According to HSE06 hybrid DFT, cubic Ba₂Si₂Te (space group Fd-3m) has a calculated least direct gap of 1.50 eV and a calculated band gap with spin-orbit coupling of 1.45 eV.
At the HSE06 hybrid DFT level, IrP3O9 (space group Cc) shows a calculated least direct gap of 4.30 eV and a calculated band gap with spin-orbit coupling of 4.14 eV.
Experiment gives WCr2O6 (P42/mnm) a density of 6680 kg/m³. According to HSE06 hybrid DFT, inverse trirutile WCr₂O₆ has a calculated least direct gap of 3.15 eV, a density of 6.87 g/cm³ and an energy above competing phases of 0 meV/atom.
At the r²SCANh level, Cu2InGaO4 (space group P-3m1) shows a calculated least direct gap of 2.59 eV, a calculated band gap with spin-orbit coupling of 1.64 eV, a density of 6.40 g/cm³ and an energy above competing phases of 60 meV/atom.
At the HSE06 hybrid DFT level, triclinic SbCNS₃F₆ (space group P-1) shows a calculated least direct gap of 2.30 eV and a calculated band gap with spin-orbit coupling of 1.12 eV.
According to HSE06 hybrid DFT, Na2La2Ag(BO3)3 (space group Ima2) has a calculated least direct gap of 4.31 eV.
At the HSE06 hybrid DFT level, trigonal Mg₅O₅HF (space group P-3m1) shows a calculated least direct gap of 2.93 eV.
At the r²SCAN+rVV10 level, rhombohedral LaNaSe₂ (space group R-3m) shows a calculated least direct gap of 2.97 eV.
At the HSE06 hybrid DFT level, Tl2PuO4 (space group Pbam) shows a calculated least direct gap of 1.66 eV.
At the r²SCAN+rVV10 level, sillenite Bi₁₂GeO₂₀ shows a calculated least direct gap of 3.20 eV.
According to r²SCANh, Mg3CdO4 (space group Pmn21) has a calculated least direct gap of 3.70 eV, a calculated band gap with spin-orbit coupling of 3.58 eV, a density of 4.07 g/cm³ and an energy above competing phases of 110 meV/atom.
At the HSE06 hybrid DFT level, orthorhombic SbB₃O₆ (space group P2₁2₁2₁) shows a calculated least direct gap of 6.17 eV.
At the HSE06 hybrid DFT level, rhombohedral LaAc₃O₉ (space group R3c) shows a calculated least direct gap of 4.11 eV, a calculated band gap with spin-orbit coupling of 4.07 eV, a density of 8.03 g/cm³ and an energy above competing phases of 295 meV/atom.
At the HSE06 hybrid DFT level, tetragonal Al₃ScN₄ (space group I-42m) shows a calculated least direct gap of 4.46 eV.
According to HSE06 hybrid DFT, scrutinyite (PbO₂) has a calculated least direct gap of 0.20 eV.
According to HSE06 hybrid DFT, La3O4Cl (space group P4/mmm) has a calculated least direct gap of 4.22 eV.